First-principles data

MACE-MPA-0 (machine-learned potential) predicts that rhombohedral AgSbS2 (#166) (remark: without LO-TO splitting) has a highest phonon wavenumber at q = 0 (without LO–TO splitting) of 231 cm-1.
GFN1-xTB (tight binding) gives rhombohedral PtCo3Si4 (#146) (remark: without LO-TO splitting) a highest phonon wavenumber at q = 0 (without LO–TO splitting) of 391 cm-1.
PET-MAD-S 1.6 (machine-learned potential) predicts that hexagonal ScY (#187) (-2.4% isotropic strain within the (0001) plane) (remark: without LO-TO splitting) has a highest phonon wavenumber at q = 0 (without LO–TO splitting) of 160 cm-1.
GGA-PBEsol gives monoclinic SnSi2O6 (#15) (-1% isotropic strain within the (100) plane) (remark: without LO-TO splitting) a highest phonon wavenumber at q = 0 (without LO–TO splitting) of 1111 cm-1.
GGA-PBEsol predicts that TaWC2 (P4/mmm) (+1.5% biaxial strain in the (001) plane) (remark: without LO-TO splitting) has a highest phonon wavenumber at q = 0 (without LO–TO splitting) of 636 cm-1.
PET-OMat-S (machine-learned potential) gives cubic ordered LiAl0.5In0.5I3 (#225) (remark: without LO-TO splitting) a highest phonon wavenumber at q = 0 (without LO–TO splitting) of 216 cm-1.
PET-MAD-S 1.6+D3(BJ) (machine-learned potential) gives trigonal ordered Ga0.75In0.25Sb (#156) (remark: without LO-TO splitting) a highest phonon wavenumber at q = 0 (without LO–TO splitting) of 222 cm-1.
PET-OMat-S (machine-learned potential) predicts that cubic AgMo2Te4 (#227) (remark: without LO-TO splitting) has a highest phonon wavenumber at q = 0 (without LO–TO splitting) of 193 cm-1.
r²SCAN gives rock-salt SrS (Fm-3m) (+2% uniaxial strain along [001]) (remark: without LO-TO splitting) a highest phonon wavenumber at q = 0 (without LO–TO splitting) of 190 cm-1. As measured, unstrained SrS (NaCl type, Fm-3m) has a zone-centre TO phonon of 194 cm⁻¹.
PET-MAD-S 1.6 (machine-learned potential) gives orthorhombic ordered Ta1.5Nb0.5O5 (#38) (remark: without LO-TO splitting) a highest phonon wavenumber at q = 0 (without LO–TO splitting) of 999 cm-1.
PET-OMat-S (machine-learned potential) gives trigonal Al6AgCo3Ir2 (#164) (remark: without LO-TO splitting) a highest phonon wavenumber at q = 0 (without LO–TO splitting) of 335 cm-1.
PET-OMAD-S (machine-learned potential) gives anti-NiAs-type NbN (-1% isotropic strain within the (10-10) plane) (remark: without LO-TO splitting) a highest phonon wavenumber at q = 0 (without LO–TO splitting) of 669 cm-1.